Calculated properties

YRhIrGa2 (I-4m2) was studied in r²SCAN, where its zz component of the Ir electric-field-gradient tensor in its principal axis system equals 11.0 ×10²¹ V/m² and its EFG asymmetry parameter η at the Ir site equals 0.00.
Within r2SCAN+rVV10, Sr6GeN2 (C2/m) is found to have a zz component of the Ge electric-field-gradient tensor in its principal axis system of 6.82 ×10²¹ V/m², an EFG asymmetry parameter η at the Ge site of 0.83, a Ge quadrupolar coupling magnitude of 32.3 MHz, a highest Ge NQR frequency of 5.07 MHz, a zz component of the N electric-field-gradient tensor in its principal axis system of -1.28 ×10²¹ V/m² and an EFG asymmetry parameter η at the N site of 0.36.
Within r2SCAN+rVV10, HgGe4Br8 (C2/m) is found to have a zz component of the Hg electric-field-gradient tensor in its principal axis system of 1.67 ×10²¹ V/m², an EFG asymmetry parameter η at the Hg site of 0.39, a Hg quadrupolar coupling magnitude of 15.6 MHz and a highest Hg NQR frequency of 7.99 MHz.
Within r²SCAN, Ti2PtAuAl2 (P-6m2) is found to have a zz component of the Au electric-field-gradient tensor in its principal axis system of 22.8 ×10²¹ V/m², an EFG asymmetry parameter η at the Au site of 0.00, an Au quadrupolar coupling magnitude of 301 MHz and a highest Au NQR frequency of 151 MHz.
YAgAu (I4mm) was studied in r²SCAN, where its zz component of the Au electric-field-gradient tensor in its principal axis system equals -13.5 ×10²¹ V/m² and its EFG asymmetry parameter η at the Au site equals 0.00.
BaAu2SnSe4 (I222) was studied in r2SCAN+rVV10, where its zz component of the Au electric-field-gradient tensor in its principal axis system equals -40.2 ×10²¹ V/m² and its EFG asymmetry parameter η at the Au site equals 0.08.
Within r²SCAN, La2Co3IrSi4 (P-4m2) is found to have a zz component of the Ir electric-field-gradient tensor in its principal axis system of -4.15 ×10²¹ V/m², an EFG asymmetry parameter η at the Ir site of 0.94, an Ir quadrupolar coupling magnitude of 81.8 MHz and a highest Ir NQR frequency of 46.5 MHz.
Within r²SCAN, LaAu4Ge2 (P4_2/mnm) is found to have a zz component of the Au electric-field-gradient tensor in its principal axis system of 3.65 ×10²¹ V/m² and an EFG asymmetry parameter η at the Au site of 0.95.
Within r²SCAN, CaMg2PtAl3Ge2 (Amm2) is found to have a zz component of the Pt electric-field-gradient tensor in its principal axis system of 5.97 ×10²¹ V/m² and an EFG asymmetry parameter η at the Pt site of 0.17.
Within r2SCAN+rVV10, KHgAs (P6_3/mmc) is found to have a zz component of the Hg electric-field-gradient tensor in its principal axis system of 48.7 ×10²¹ V/m² and an EFG asymmetry parameter η at the Hg site of 0.00.
Within r²SCAN, LaNi2PtB (Imma) is found to have a zz component of the Pt electric-field-gradient tensor in its principal axis system of -49.0 ×10²¹ V/m² and an EFG asymmetry parameter η at the Pt site of 0.07.
Within r²SCAN, Li4RhIrO6 (C2) is found to have a zz component of the Ir electric-field-gradient tensor in its principal axis system of 28.1 ×10²¹ V/m², an EFG asymmetry parameter η at the Ir site of 0.17, an Ir quadrupolar coupling magnitude of 554 MHz and a highest Ir NQR frequency of 278 MHz.